Calculated properties

clean TiN (100) facet, reaction [C3H4F3S]* + MoCl5 → Cl* + [C3H4F3S]MoCl4 at a full inhibitor layer of CF3C2H4SH (bound by CF3C2H4SH → C3H4SF3* + ½ H2; 5.6 per nm²), 1.78 nm² cell by optB88-vdW//r2SCAN+rVV10 (remark: not checked against measurements; the top may be a constrained point on the way into the layer) => saddle-point energy relative to the isolated reactants 3.52 eV
bare Cu(100) surface, reaction Hf(NMe2)4 → Hf(NMe2)3* + NMe2* (Hf(NMe2)4 = tetrakis(dimethylamido)hafnium) at a full inhibitor layer of aniline (bound by aniline → C6H6N* + ½ H2; 3.9 per nm²), 1.01 nm² cell by optB88-vdW//r2SCAN+rVV10 (remark: not checked against measurements; a higher saddle may lie on the way; a lower path may exist; an unconfirmed saddle; the inhibitors move aside, over an unknown barrier) => saddle-point energy relative to the isolated reactants 1.86 eV, activation barrier from the adsorbed state 2.90 eV
a-HfO2 with 6.7 F/nm², reaction [C2H6N]* + MoO2Cl2 → Cl* + [C2H6N]MoO2Cl at a full inhibitor layer of (dimethylamino)trimethylsilane (bound by SiMe3(NMe2) + F* → C2H6N* + SiC3H9F; 2.5 per nm²), less one molecule per cell,, 1.19 nm² cell by ωB97M-V//r2SCAN+rVV10 (remark: not checked against measurements; one patch of a glass that a learned potential made; the slab has a lower form) => saddle-point energy relative to the isolated reactants 0.80 eV, activation barrier from the adsorbed state 2.15 eV
amorphous SiO2 with 4.1×10¹⁴ OH/cm², reaction O-H* + RuO4 → O-RuO3(OH)* at a full inhibitor layer of (dimethylamino)dimethyl(octyl)silane (bound by SiMe2(nOct)(NMe2) + H* → SiC10H23* + C2H7N; 2.8 per nm²), 1.45 nm² cell by r2SCAN+rVV10 (remark: not checked against measurements; an unconfirmed saddle; one patch of a glass that a learned potential made; the slab has a lower form) => saddle-point energy relative to the isolated reactants 1.13 eV, activation barrier from the adsorbed state 1.78 eV, shift of the transition-state energy by the inhibitor, inhibited less uninhibited surface, each at its best site 0.49 eV
bare Mo(110) surface, reaction Ta(NtBu)(NMe2)3 → C10H26N4Ta* + H* (by C-H scission; Ta(NtBu)(NMe2)3 = (tert-butylimido)tris(dimethylamido)tantalum) at a full inhibitor layer of butanethiol (bound by BuSH → C4H9S* + ½ H2; 5.9 per nm²), less one molecule per cell,, 1.54 nm² cell by r2SCAN+rVV10 (remark: not checked against measurements; from a constrained structure, not a true saddle) => saddle-point energy relative to the isolated reactants 2.64 eV, shift of the transition-state energy by the inhibitor, inhibited less uninhibited surface, each at its best site 6.14 eV
wurtzite-type CoO(0001) surface with a bridging OH coverage of 5.7 nm⁻² (model of the native oxide of Co), reaction Ru(acac)2(CO)2 → Ru(acac)(CO)2* + acac* (Ru(acac)2(CO)2 = bis(acetylacetonato)dicarbonylruthenium), 1.40 nm² cell by HSE06-D3(BJ)//r2SCAN+rVV10 (remark: r2SCAN+rVV10 missed its lab check on barriers; a lower path may exist) => saddle-point energy relative to the isolated reactants 0.09 eV
bare W(110) surface, reaction HfCp(NMe2)3 → C11H22HfN3* + H* (by C-H scission; HfCp(NMe2)3 = (cyclopentadienyl)tris(dimethylamido)hafnium) at a full inhibitor layer of butyltrihydroxysilane (bound by Si(nBu)(OH)3 → SiC4H11O3* + ½ H2; 5.4 per nm²), 1.48 nm² cell by r2SCAN+rVV10 (remark: not checked against measurements; a surface atom is drawn up, over an unknown barrier; from a constrained structure, not a true saddle; its electronic state is in doubt) => saddle-point energy relative to the isolated reactants 9.37 eV, activation barrier from the adsorbed state 9.92 eV, shift of the transition-state energy by the inhibitor, inhibited less uninhibited surface, each at its best site 12.58 eV
amorphous MoO3 with 4.1 OH/nm² (model of the native oxide on Mo), reaction [C2H5O]* + Ru(tmm)(CO)3 → [C2H5O]Ru(tmm)(CO)2* + CO (Ru(tmm)(CO)3 = tricarbonyl(trimethylenemethane)ruthenium) at a full inhibitor layer of ethanol (bound by EtOH + OH* → C2H5O* + H2O; 3.4 per nm²), less one molecule per cell,, 1.46 nm² cell by rev-vdW-DF2//r2SCAN+rVV10 (remark: not checked against measurements; from a constrained structure, not a true saddle; one patch of a glass that a learned potential made) => saddle-point energy relative to the isolated reactants 1.34 eV, activation barrier from the adsorbed state 1.91 eV
bare Ru(0001) surface, reaction [C2H3O2]* + HfCp2Me2 → Me* + [C2H3O2]Hf(C5H5)2Me* (HfCp2Me2 = bis(cyclopentadienyl)dimethylhafnium) at a full inhibitor layer of acetic acid (bound by AcOH → C2H3O2* + ½ H2; 7.6 per nm²), less one molecule per cell,, 1.57 nm² cell by rev-vdW-DF2//r2SCAN+rVV10 (remark: not checked against measurements; an unconfirmed saddle) => saddle-point energy relative to the isolated reactants 1.79 eV, activation barrier from the adsorbed state 2.21 eV
a-Si3N4 with 4.3 NH2/nm² and 4.3 NH/nm², reaction Ru(tmm)(CO)3 → Ru(tmm)(CO)2* + CO (Ru(tmm)(CO)3 = tricarbonyl(trimethylenemethane)ruthenium) at a full inhibitor layer of octylphosphonic acid (bound by OctPO3H2 + NH2* → PC8H18O3* + NH3; 4.3 per nm²), less one molecule per cell,, 1.16 nm² cell by optB88-vdW//r2SCAN+rVV10 (remark: not checked against measurements; a lower path may exist; a structure isn't fully relaxed; energies may be too low, as the slab itself rearranged; from a constrained structure, not a true saddle; its edge-sharing tetrahedra may be unusually reactive; one patch of a glass that a learned potential made; the reference layer relaxed to a lower form; the slab has a lower form) => saddle-point energy relative to the isolated reactants 6.04 eV, activation barrier from the adsorbed state 6.98 eV, shift of the transition-state energy by the inhibitor, inhibited less uninhibited surface, each at its best site 5.33 eV
Ge(100)-(2×1), with one H on each dimer atom, reaction Ge-H* + MoF6 → Ge-MoF5* + HF, 1.28 nm² cell by optB88-vdW//r2SCAN+rVV10 (remark: r2SCAN+rVV10 missed its lab check on barriers; the path was followed in a higher electronic state) => saddle-point energy relative to the isolated reactants 0.70 eV
clean amorphous Al2O3, reaction [C6H6N]* + HfCl4 → Cl* + [C6H6N]HfCl3 at a full inhibitor layer of aniline (bound by aniline → C6H6N* + H*; 2.7 per nm²), less one molecule per cell,, 1.11 nm² cell by rev-vdW-DF2//r2SCAN+rVV10 (remark: not checked against measurements; from a constrained structure, not a true saddle; one patch of a glass that a learned potential made; the products lie above the transition state) => saddle-point energy relative to the isolated reactants 0.06 eV
bare Ir(111) surface, reaction HfCl4 → HfCl3* + Cl* at a full inhibitor layer of (dimethylamino)trimethylsilane (bound by SiMe3(NMe2) → SiC5H14N* + ½ H2; 1.9 per nm²), less one molecule per cell,, 1.59 nm² cell by rev-vdW-DF2//r2SCAN+rVV10 (remark: not checked against measurements) => saddle-point energy relative to the isolated reactants -1.70 eV, activation barrier from the adsorbed state 0.40 eV, shift of the transition-state energy by the inhibitor, inhibited less uninhibited surface, each at its best site -0.39 eV, reaction energy from the separated reactants to the adsorbed products -1.83 eV